First-principles data

Within CCSD(T)//PBE0-D3(BJ), the gas-phase reaction YMe3 + H2O → YMe2(OH) + CH4 (remark: not checked against measurements; the reactants first form a complex; the barrier from the reactants' complex may be much higher) is found to have an enthalpy of activation at 298 K (one step, relative to separated reactants) of -96.0 kJ/mol. Within optB88-vdW//PBE0-D3(BJ), the gas-phase reaction cyclo[C(CH3)(SiH3)CHCHCHCH] → cyclo[C(CH2)CHCHCHCH] + SiH4 (remark: the same calculation in ωB97M-V missed its lab check on main-group barriers) is found to have an activation enthalpy at 298 K (one step) of 270.1 kJ/mol. Within ωB97M-V//PBE0-D3(BJ), the gas-phase reaction ZrCp(NMe2)3 + NH3 → Zr(NH2)(NMe2)3 + CpH (remark: not checked against measurements; the barrier from the reactants' complex may be much higher) is found to have an enthalpy of activation at 298 K (one step, relative to separated reactants) of 131.6 kJ/mol, an activation Gibbs energy ΔG‡ at 298 K and 1 bar for a single step, with separated reactants as the zero of energy of 175 kJ/mol, an activation Gibbs energy ΔG‡ at 500 K and 1 bar for a single step, with separated reactants as the zero of energy of 206 kJ/mol and an activation Gibbs energy ΔG‡ at 700 K and 1 bar for a single step, with separated reactants as the zero of energy of 237 kJ/mol. the silylation channel of the gas-phase Al(CH$_{3}$)$_{2}$Cl + SiH$_{4}$ reaction leading to Al(SiH$_{3}$)(CH$_{3}$)Cl + CH$_{4}$ was studied in PW6B95-D3(BJ)//ωB97X-D3(BJ) (remark: not checked against measurements), where its activation enthalpy ΔH‡ at 298 K for the singlet pathway from isolated reactants equals 135.1 kJ/mol.